We ran r2SCAN+rVV10 on GaMe3 adsorbed on bare α-quartz SiO2(0001), closed by siloxane bridges (coverage 0.70 per nm², intact) and found that its slab deformation energy is 0.02 eV, its ΔE_def of the adsorbate is 0.03 eV, its adsorbate-surface interaction energy relative to the deformed fragments is -0.54 eV and its nonlocal vdW term of the adsorption energy is -0.30 eV.
When RuCpEt(CO)2 adsorbed on amorphous Si2N2O with 1.7 NH2, 3.4 OH and 3.4 NH per nm² (coverage 0.85 per nm², intact) is calculated with r2SCAN+rVV10 (remark: one small patch, and a learned potential made the glass; the surface is metastable, as it has a lower form), the slab deformation energy is 0.08 eV, the ΔE_def of the adsorbate is 0.02 eV, the adsorbate-surface interaction energy relative to the deformed fragments is -0.94 eV and the nonlocal vdW term of the adsorption energy is -0.49 eV.
We ran r2SCAN+rVV10 on SiH2(NMe2)2 adsorbed on bare α-Al2O3(0001) (coverage 0.73 per nm², intact) (remark: partly dissociated, with a bond stretched by over 18%; a bond of the surface opens) and found that its slab deformation energy is 1.81 eV, its ΔE_def of the adsorbate is 4.23 eV, its adsorbate-surface interaction energy relative to the deformed fragments is -9.25 eV and its nonlocal vdW term of the adsorption energy is -0.59 eV.
We ran r2SCAN+rVV10 on hexafluoroacetylacetone (enol) adsorbed on bare Rh(111) (coverage 1.01 per nm², intact) and found that its slab deformation energy is 0.31 eV, its ΔE_def of the adsorbate is 2.17 eV, its adsorbate-surface interaction energy relative to the deformed fragments is -4.98 eV and its nonlocal vdW term of the adsorption energy is -0.90 eV.